Compound; Case; Theory; Remark; Minimum approach distance at an energy of 300 eV [angstrom]
free pair of neutral vanadium and niobium atoms; lowest electronic state found, head-on collision, by centre-of-mass energy; scalar-relativistic CCSD(T); "not checked against measurements; less sure, as one determinant describes the pair poorly"; 0.799